Computed values

Sr2YAgSe4 (P2/m), neutral Y vacancy, 32-atom cell
functional: r2SCAN meta-GGA
remark: doubtful: the moment doesn't fit the electron count, so bands are partly filled on this k-mesh
net spin moment of the cell: 2.136 μB
largest spin moment on one atom: 0.201 μB

Ti$_3$MoSi$_4$ (Cmc2$_1$, orthorhombic)
functional: DFT (PBEsol)
density of states within about 0.4 eV of the Fermi level: 0.589 states/eV per atom
shear modulus (Hill average): 102.2 GPa
Young's modulus (Hill average): 256.2 GPa
Poisson's ratio (Hill average): 0.254
longitudinal speed of sound in a polycrystal: 7.782 km/s
transverse speed of sound in a polycrystal: 4.468 km/s

WRu$_{12}$(0 0 1) slab (Im$\bar{3}$, cubic), 7.1 Å thick layer
functional: HSE06 hybrid DFT
remark: doubtful: it includes the strain energy of another functional's geometry
surface energy: 3.01 J/m2

Pb2 S1 Se1 Sn1 Te1 (No. 63)
functional: HSE06 hybrid DFT
remark: doubtful: the cell and its end members may not have kept one structure
energy of mixing from Pb2SnSSe2 and Pb2SnSTe2 in the I4/mmm structure: 14.39 meV/atom

Ti6Ga2C (P4/mmm), Nb substituting for Ti (12-fold site), 1 in 24
functional: r2SCAN meta-GGA
lattice constant a: 4.130 Å
lattice constant c: 7.979 Å
mean distance from the doped site to its 12 nearest neighbours: 2.866 Å
change in volume per atom: 0.132 %

BeAs$_2$(1 0 0) slab (P2$_1$/c, monoclinic), 8.4 Å thick layer
functional: MS2
ionization energy: 5.18 eV

GaInSe$_3$ (Cmc2$_1$, orthorhombic)
functional: HSE06+D3
theoretical band gap: 1.89 eV

zinc blende cadmium(II) selenide(1 1 0) slab (F$\bar{4}$3m, cubic), 8.6 Å thick layer
functional: PBE0@PBE
theoretical band gap: 2.84 eV
observed: bulk CdSe (zincblende, F-43m): band gap = 1.7 eV (300 K)

ruthenium metal (R$\bar{3}$m, rhombohedral), neutral hydrogen interstitial ($\mathrm{H_{i}}$), 36 atoms/cell
functional: r2SCAN+D3(BJ)-ATM+SOC
density of states within about 0.4 eV of the Fermi level: 0.841 states/eV per atom

ordered Ga$_{0.6}$Al$_{0.4}$P$_{0.8}$Sb$_{0.2}$(11$\bar{2}$0) slab (R3m, rhombohedral), 3.9 Å thick layer
functional: HSE06 hybrid DFT
theoretical smallest direct gap: 2.639 eV

Co$_2$CuSi$_2$ (P4/mbm, tetragonal)
functional: AM05
density of states within about 0.4 eV of the Fermi level: 0.343 states/eV per atom

V$_2$ZnN (P6$_3$/mmc, hexagonal), neutral nitrogen on the zinc site ($\mathrm{N_{Zn}}$), pure-element reservoirs, 32-atom supercell
functional: vdW-DF3-opt1
remark: doubtful: it includes the strain energy of another functional's geometry
formation energy: 1.06 eV

TiCrAl$_6$ (P4/mmm, tetragonal)
functional: DFT (PBEsol)
volume: 14.9 Å³/atom

YHf4Ru5 (P4/mmm)
functional: vdW-DF2
remark: doubtful: it includes the strain energy of another functional's geometry
formation energy: -0.72 eV/atom

V$_2$AgO$_6$ (P$\bar{1}$, triclinic)
functional: r2SCAN meta-GGA
largest spin moment on one atom: 0.473 μB

Ti2Ni2Ga (P4/mbm), neutral Ni vacancy, 30-atom cell
functional: AM05
density of states within about 0.4 eV of the Fermi level: 0.761 states/eV per atom

Mg$_3$Cd$_3$SSe$_5$ (Cm, monoclinic), magnesium-site lithium ($\mathrm{Li_{Mg}}$) (site 2 of 3), 1 of 9 replaced
functional: r2SCAN meta-GGA
lattice constant a: 15.62 Å
lattice constant b: 4.217 Å
lattice constant c: 10.11 Å
mean distance from the doped site to its 4 nearest neighbours: 2.550 Å
change in volume per atom: -0.535 %

Na$_2$HgSnSe$_4$(1 0 0) slab (I$\bar{4}$, tetragonal), 6.7 Å thick layer
functional: AM05
ionization energy: 5.69 eV

Si3As4 (P-43m), P substituting for As, 1 in 16
functional: TPSS
theoretical widest gap near the Fermi level: 0.446 eV
theoretical gap between filled and empty levels: 0.446 eV

MgLa$_2$NbO$_6$ (R$\bar{3}$, rhombohedral), oxygen-site nitrogen ($\mathrm{N_{O}}$), 1 of 18 replaced
functional: HSE06 hybrid DFT
density of states within about 0.4 eV of the Fermi level: 0.016 states/eV per atom

orthorhombic potassium niobium oxide, potassium-site strontium ($\mathrm{Sr_{K}}$), 1 of 6 replaced
functional: r2SCAN+SOC
substitution energy: -2.33 eV

LaPtAs (P6$_3$/mmc, hexagonal)
functional: HSE06 hybrid DFT
density of states within about 0.4 eV of the Fermi level: 0.235 states/eV per atom

monoclinic RuK2F2Cl4 (C2/m), neutral point defect V(Ru), 36-atom supercell, referenced to the pure elements
functional: N12
remark: doubtful: it includes the strain energy of another functional's geometry
formation energy: 6.38 eV

B$_2$NP(1 1 0) slab (Pmc2$_1$, orthorhombic), 12.5 Å thick layer
functional: HSE12
theoretical band gap: 2.07 eV

full-Heusler MgPd$_2$Sb, antimony-site tin ($\mathrm{Sn_{Sb}}$), 1 of 8 replaced
functional: r2SCAN meta-GGA
density of states within about 0.4 eV of the Fermi level: 0.311 states/eV per atom

Li3NbO4 (I-43m), Ga substituting for Nb, 1 in 4
functional: HSE06 hybrid DFT
theoretical widest gap near the Fermi level: 3.389 eV
theoretical gap between filled and empty levels: 2.106 eV
net spin moment of the cell: 2 μB
largest spin moment on one atom: 0.603 μB

CdSiN$_2$(0 1 0) slab (Pna2$_1$, orthorhombic), 13.3 Å thick layer
functional: DFT (PBEsol)
ionization energy: 5.72 eV

ZnIn$_2$VO$_6$ (P1, triclinic), oxygen-site selenium ($\mathrm{Se_{O}}$) (site 3 of 6), 1 of 18 replaced
functional: r2SCAN+D3(BJ)-ATM
remark: doubtful
theoretical widest gap near the Fermi level: 0.954 eV

SrHg$_2$In$_2$ (I4/mmm, tetragonal), indium-site tin ($\mathrm{Sn_{In}}$), 1 of 10 replaced
functional: DFT (PBEsol)
substitution energy: 0.01 eV

Si$_2$GeN$_4$(0 1 0) slab (P2$_1$/m, monoclinic), 4.4 Å thick layer
functional: rSCAN
electron affinity: 5.24 eV

Sc3Zn2In (P4/mmm)
functional: PET-OMat-S (machine-learned potential)
bulk modulus: 71 GPa

Al$_2$B$_5$N$_7$ (Cm, monoclinic)
functional: DD-r2SCANH
theoretical widest gap near the Fermi level: 3.996 eV
theoretical gap between filled and empty levels: 3.996 eV